Compound & Space group & Case & Method & Remark & Result \\
\hline
amorphous InGaZnO4 of low density (5.53 g/cm³) & - & O atom (bonded to 1 In, 1 Ga and 2 Zn; 2.44 Å from the defect) at an O vacancy holding two H (charge 0; as two H on metals; the missing O was bonded to 2 In, 1 Ga and 1 Zn; nearest metals Ga at 1.7 Å, Zn at 2.1 Å, In at 2.5 Å, In at 2.8 Å and Ga at 2.9 Å) & HSE06 on r²SCAN geometries & such values missed their lab check; a learned potential made the glass & ¹⁷O quadrupolar coupling constant C_Q -3.27 MHz \\
L11 PtCu & R-3m & r2SCAN structure & LAK & - & (ρ₀λ)_a, constant mean free path 6.71 ×10⁻¹⁶ Ω m²; resistivity–mean free path product for transport along c, constant-λ approximation 15.6 ×10⁻¹⁶ Ω m²; resistivity times electron mean free path (same λ for all states, from the directional mean of the conductivity) 8.29 ×10⁻¹⁶ Ω m² \\
*AlH$_3$ → *AlH$_2$ + *H over Ru(0001) & - & - & RPBE//rev-vdW-DF2 & - & transition-state energy relative to the adsorbed reactant 0.09 eV; saddle-point energy with respect to the gaseous reactant -3.00 eV \\
Mo(110) with 0.9 F/nm² on the terrace & - & etch step *MoF2 + *F → MoF3(g) (the Mo is an adatom, and takes F from the terrace), 1.12 nm² cell & rev-vdW-DF2//r²SCAN+rVV10 & not checked against measurements; a structure isn't fully relaxed; its electronic state is in doubt & ΔE to the adsorbed final state, prior to desorption 0.77 eV \\
gaseous SiH2(CO)⁻ & - & doublet, anion of: carbonyldihydridosilicon & ωB97X-D3(BJ) & - & ZPE 0.563 eV; min. harmonic vib. freq. 241 cm^-1; maximum harmonic wavenumber ν̃_max 2021 cm^-1 \\
gas-phase reaction CHCCHCHCHO → CHCHCCH + HCO & - & - & RPBE//PBE0-D3(BJ) & not checked against measurements & reaction enthalpy at 298 K 382.5 kJ/mol \\
gaseous NbCl5(NH3)⁻ & - & doublet, anion of: amminepentachloroniobium & ωB97X-D3(BJ) & - & highest Cl Hirshfeld spin population 0.05; sum of Hirshfeld atomic spin populations over the NH3 ligand 0.01 \\
hydroxylated SiO$_2$(101) in the α-cristobalite phase with 4.9 single (Q³) silanol sites per nm² & - & reaction O-H* + MoOCl4 → O-MoOCl3* + HCl, 1.63 nm² cell, gas at 10 Pa & transition-state theory on r²SCAN+rVV10 & not checked against measurements & Arrhenius activation energy for desorption of the gaseous product at 250 °C 0.44 eV; log10 of the pre-exponential of the product desorption step in s⁻¹ at 250 °C 15.9; log10 of the first-order rate constant for desorption of the gaseous product in s⁻¹ at 250 °C 11.7 \\
amorphous Al$_2$O$_3$ surface with 7.2 OH groups per nm² after Ru(tmm)(CO)$_3$ reacts with O-H* to form O-Ru(CO)$_3$(tmm·H)* & - & H2 adsorbed, 1.11 nm² cell & optB88-vdW//r²SCAN+rVV10 & not checked against measurements; one patch of a glass that a learned potential made; the precursor's own reaction is doubtful; the slab has a lower form & adsorption energy of the intact molecule, negative when bound -0.16 eV \\
otherwise H-covered Si(110) & - & band of the Si-Cl stretch of Cl bonded to Si (one mode per cell) at the reacting site before the step SiH2Cl* → SiH* + HCl(g) (at two bonded surface atoms (Ge-SiH2Cl and Ge-H)), 1.3 nm² cell & DFT-PBEsol & not checked against measurements; rough, from few k-points & I$_{IR}$ per cell (in-plane, x + y) 32 km/mol \\
entrance-channel complex of the gas-phase ZnCl$_2$ + CH$_3$ → ZnCl + CH$_3$Cl abstraction & - & doublet & PW6B95-D3(BJ)//ωB97X-D3(BJ) & not checked against measurements & H − H(separated reactants) at 298 K -29.5 kJ/mol \\
second transition state in the aqueous cleavage of the Si-F bond of Si(SiH3)3-F (a cluster model of silicon after a halogen's etch) by HO2⁻ (keeping its O-O bond) & - & 3 further explicit waters, etchant at 1 mol/L, associative path; at this point: Si-F breaks & ωB97M-V/SMD//B3LYP-D4 & - & Si-F WBO (bond to leaving group) 0.17; IAO partial charge of the central Si 0.57 e; charge of the departing F atom in the intrinsic atomic orbital basis -0.65 e \\
reaction Co(tmeda)Cl2* → CoCl2* + tmeda* on Co(0001) & - & tmeda: tetramethylethylenediamine & harmonic transition-state theory on r²SCAN+rVV10//rev-vdW-DF2 & the same calculation in rev-vdW-DF2 missed its lab check on barriers; a bond is so stretched that an adsorbate may be little more than its pieces; a lower path, on which other bonds change too, may exist; the barrier may be far too high, as the path may not begin at the reactant's lowest pose; it probably has a faster way to split; only an estimate, as no saddle converged & log10 of the rate constant of the forward reaction in s⁻¹ at 200 °C -8.3; log10 of the rate constant of the forward reaction in s⁻¹ at 300 °C -4.8; log10 of the rate constant of the forward reaction in s⁻¹ at 400 °C -2.3 \\
HfO2/SiO2 on Si(001) (model 2) & - & O atom (bonded to 2 Si at 1.64 to 1.65 Å with an angle of 149°; 1.7 Å from the defect's centre; at the Si/SiO2 interface at the channel's upper face) at a Si dangling bond (backed by two Si and one O) (charge 0; spin moment 1 μB; 0.6 Å into the Si from the Si/SiO2 interface at the channel's upper face) in a stack & DFT-HSE06 & one small model of the interface & ground-state intrinsic atomic orbital (IAO) charge on the oxygen atom -0.89 e \\
wet-etch step in which aqueous H$_2$O$_2$ breaks the Sc-O bond of the Sc$_2$O$_3$ cluster model Sc(OH)$_2$(H$_2$O)-OSc(OH)$_2$(H$_2$O) while keeping its own O-O bond & - & 3 further explicit waters, etchant at 1 mol/L, a path on which the metal first binds the new group & r²SCAN-D4/SMD//B3LYP-D4 & this method missed its lab check; the metal has fewer neighbors than in many solids, so may react far more easily than its film; the metal may hold too few waters; ωB97M-V's barriers on metals are below measured ones; forms with a further bridge, which can be much lower, were left out & ΔG‡ at 25 °C (maximum rise in G from the reactants or any prior minimum) 38.8 kJ/mol; log10 of the reaction rate per bond in 1/s from the Eyring equation at 25 °C with 1 M etchant 6.0 \\
alpha-AlF$_3$ & R$\bar{3}$c, #167 & Cl$_\text{F}$ center & r²SCAN with HSE06 band edges & the host's gap may be too narrow & (+/0) defect level above the top of the valence band 2.44 eV; (+/0) defect level below the bottom of the conduction band 8.07 eV \\
4H-SiC & - & W$_\text{i}$ center, 4H polytype, charge +1, spin 1/2, about C3v symmetry, nucleus: C with 4 Si at 1.88 to 1.89 Å, 5.06 Å from the atom with the most spin, mean of 3 alike & r²SCAN on HSE06 geometries & in a test radical the isotropic part was over 25% off the all-electron value & A$_{iso}$(¹³C) 8.25 MHz; ¹³C anisotropic hyperfine parameter b (A∥ = a + 2b) 0.62 MHz \\
pyridine adsorbate on a bare Ir(111) slab & - & coverage 0.98 per nm², intact & rev-vdW-DF2 & the same calculation in r2SCAN+rVV10 missed its lab check & adsorption energy (negative if bound) -1.88 eV \\
near-interface N vacancy in Al$_2$O$_3$/Al$_{0.25}$Ga$_{0.75}$N(0001) & - & 6.1 Å into the Al0.25Ga0.75N from interface 2, the N face, (000-1), of Al0.25Ga0.75N against Al2O3, at a site bonded to 1 Al + 3 Ga & HISS & one site in one model; a metastable level in HSE06; the same calculation in HSE06 missed its lab check & thermodynamic charge-state transition energy (+3/+2) from the valence band top of Al$_{0.25}$Ga$_{0.75}$N 1.01 eV; thermodynamic charge-state transition energy (+2/+1) from the valence band top of Al$_{0.25}$Ga$_{0.75}$N 0.97 eV \\
amorphous In-Ga-Zn oxide (In:Ga:Zn = 4:1:1) & - & In atom (bonded to 5 O; 2.61 Å from the defect) at an O vacancy holding two H (charge +2; as one H on metal and a hydroxyl; the missing O was bonded to 3 In and 1 Ga; nearest metals In at 2.2 Å, In at 2.2 Å, In at 2.3 Å, Ga at 2.4 Å and In at 3.1 Å) & LAK on r²SCAN geometries & such values missed their lab check, which had only other elements; a learned potential made the glass & ¹¹⁵In nuclear quadrupole coupling constant (C_Q) 65 MHz \\
isolated Cl adatom on Cu(111) & - & - & r²SCAN+rVV10 & - & shortest distance to an Cu atom at the transition state of the lowest-barrier hop 2.30 Å; height above the topmost atom of the clean surface at the saddle point of the lowest-barrier hop 1.95 Å; Bader charge at the saddle point of the lowest-barrier hop -0.55 e; abs(μ$_{spin}$) on the adatom (Hirshfeld, easiest-hop saddle) 0.00 μB \\
near-interfacial V_O defect with one N atom added, a-Al$_2$O$_3$ on a-InGa$_3$Zn$_2$O$_8$ & - & 5.2 Å into the amorphous Al2O3 from interface 1 & HISS & one site in one model; the same calculation in HSE06 missed its lab check & (+3/+2) charge transition level above the VBM of amorphous InGa$_3$Zn$_2$O$_8$ 2.16 eV; (+2/+1) charge transition level above the VBM of amorphous InGa$_3$Zn$_2$O$_8$ 2.31 eV; (+2/0) charge transition level above the VBM of amorphous InGa$_3$Zn$_2$O$_8$ 2.31 eV; (+1/0) charge transition level above the VBM of amorphous InGa$_3$Zn$_2$O$_8$ 2.31 eV; (0/-1) charge transition level above the VBM of amorphous InGa$_3$Zn$_2$O$_8$ 2.89 eV \\
O vacancy near the amorphous HfO$_2$/amorphous InGa$_3$Zn$_2$O$_8$ interface & - & 3.4 Å into the amorphous HfO2 from interface 1, at a site bonded to 4 Hf & TASK & one site in one model; shallow levels aren't counted; a lower structure may be missing & thermodynamically stable charge state for all Fermi levels in the gap of amorphous InGa$_3$Zn$_2$O$_8$ 2 e \\
hydroxylated m-HfO$_2$($\bar{1}$11) (2.3 terminal OH and 2.3 μ-OH per nm²) & - & band of the antisymmetric C-H stretch of CH3 bonded to Si (6 modes per cell) at the reacting site after the step O-H* + SiMe3(NMe2) → O-SiMe3* + HNMe2, 1.3 nm² cell & r²SCAN+rVV10 & such values missed their lab check in r2SCAN+rVV10; the product may have lower forms & ν̃_harm of the band's lowest-wavenumber component 3059 cm^-1; harmonic frequency ω of the band's highest-frequency mode 3096 cm^-1; harmonic wavenumber for polarization perpendicular to the surface 3090 cm^-1; harmonic IR band position for light polarized parallel to the surface 3085 cm^-1 \\